According to DFT-r2SCAN, lead cadmium zinc selenide (Pb$_2$Cd$_2$ZnSe$_5$) in Cm, monoclinic has a m$_h$* (harmonic average over directions) of 0.397 mₑ. According to r²SCANh, GaAl2Se3 in C2/m (on the lattice of GaAl2Te3) has a calculated direct band gap of 1.994 eV. According to SevenNet-l3i5 (machine-learned potential), lead iridium sulfide (PbIr$_2$S$_6$) in P$\bar{3}$1m, trigonal has an E$_f$ of -0.20 eV atom⁻¹. According to AM05, intermetallic Nb$_3$Al in P4/mmm, tetragonal (remark: doubtful) has an average electron speed at the Fermi level of 3.430 10⁵ m/s. According to DFT-r2SCAN, Be2Zn3S5 in R3m has a cell length a of 3.666 Å, a cell parameter along the c axis of 45.16 Å, a volumetric mass density of 3.549 g/cm^3, an avg. NN distance r$_{NN}$ of 2.205 Å, a shortest Zn–neighbor distance in the first coordination shell of 2.289 Å and a longest Zn–neighbour distance in the first coordination sphere of 2.320 Å. At the DFT-PBEsol level, silver aluminum gallium sulfide (Ag$_3$AlGa$_2$S$_6$) in P31m, trigonal (P31m order with 67% unlike pairs) shows a median of the optical transition energies of 4.448 eV. At the DFT-PBEsol level, SiC$_2$N$_4$ in Pn$\bar{3}$m, cubic (+1.2% biaxial strain in the (111) plane) shows a calculated direct band gap of 4.228 eV. At the OFR2 level, Mg3NbAu4 in P4/mmm shows a mean atomic volume of 17.0 Å³/atom. At the HSEsol level, molybdenum titanium sulfide (Mo$_2$TiS$_6$) in P$\bar{3}$1m, trigonal (on the lattice of Hf2TiS6) shows a calculated electronic band gap of 0.00 eV. At the DFT-HSE06 level, antiperovskite Ca$_3$SnO in Pm$\bar{3}$m, cubic (at 0.5 GPa) shows a calculated direct band gap of 0.437 eV. According to DFT-HSE06, zirconium titanium oxide (Zr$_3$TiO$_8$) in I$\bar{4}$2m, tetragonal (+0.8% biaxial strain in the (001) plane) has a cell length a of 5.067 Å, a cell parameter along the c axis of 10.38 Å, a volumetric mass density of 5.604 g/cm^3, an avg. NN distance r$_{NN}$ of 1.982 Å, a shortest Ti–neighbor distance in the first coordination shell of 1.848 Å and a longest Ti–neighbour distance in the first coordination sphere of 1.848 Å. According to DFT-PBEsol, trirutile-type MgTa$_2$O$_6$ (+3% uniaxial strain along [110]) has an electron effective mass m* of 1.59 mₑ. At the MACE-MPA-0+D3(BJ) (machine-learned potential) level, intermetallic SrMnIn$_3$ in Pm$\bar{3}$m, cubic (+2% uniaxial strain along [001]) shows a strain energy per atom of 3.702 meV/atom and a uniaxial stress σ (positive in tension) of 2.170 GPa. At the DFT-r2SCAN level, intermetallic Ti$_2$RuNiBi$_2$ in I$\bar{4}$2d, tetragonal (+1.6% biaxial strain in the (001) plane, other dimensions held) shows an electron effective mass m* of 0.96 mₑ. According to BEEF-vdW, Al$_6$PSb$_5$ in Pmmm, orthorhombic (at 3 GPa) has a calculated electronic band gap of 0.00 eV. At the PET-MAD-S 1.6 (machine-learned potential) level, K2HfPoO6 in Fm-3m shows a lowest optical-branch frequency at the BZ center (negative for an imaginary mode) of 106.8 cm-1.